Be12SiB6 (No. 25) was studied in GGA-PBEsol, where its ΔEf equals -0.01 eV atom⁻¹.
K3Pb5ThF17 (No. 1) was studied in r2SCAN meta-GGA, where its volumetric mass density equals 6.65 g/cm^3, its energy above the lowest-energy combination of other phases equals 9 meV atom⁻¹ and its cohesive energy equals 4.49 eV atom⁻¹.
Within r2SCAN meta-GGA, Lu3TaO7 (C2221) is found to have a ΔEf of -3.66 eV atom⁻¹.
PbWO4-III (temperature: 300) was studied in Boltzmann equation in r2SCAN, where its average κL at 300 K (BTE, r2SCAN) equals 0.77 W/(m·K), its smallest principal value of the lattice thermal conductivity tensor at 300 K from the Boltzmann transport equation with r²SCAN equals 0.58 W/(m·K), its ratio of κL in the most conductive direction to that in the least conductive at 300 K (Boltzmann transport, r²SCAN) equals 1.61, its average frequency-normalised phonon broadening at 300 K at the r2SCAN level equals 5.3 % and its wave-like tunneling fraction of the lattice thermal conductivity at 300 K calculated with r2SCAN equals 57 %.